DFT results

CuY3O6 (space group Cmmm, No. 65); r2SCAN+rVV10; electric field gradient Vzz at the Cu site: -11.51 10²¹ V/m²; EFG asymmetry parameter η at Cu: 0.09; ⁶³Cu NQR frequency: 30.66 MHz; ⁶³Cu quadrupole coupling constant: 61.23 MHz
CuTiHf (space group P4/nmm, No. 129), element: Cu; r2SCAN+rVV10; electric field gradient Vzz at the Cu site: -4.74 10²¹ V/m²; EFG asymmetry parameter η at Cu: 0.00; ⁶³Cu quadrupole coupling constant: 25.20 MHz; ⁶³Cu NQR frequency: 12.60 MHz
3R delafossite CuYO2; r2SCAN+rVV10; electric field gradient Vzz at the Cu site: -8.99 10²¹ V/m²; EFG asymmetry parameter η at Cu: 0.00; ⁶³Cu NQR frequency: 23.92 MHz; ⁶³Cu quadrupole coupling constant: 47.85 MHz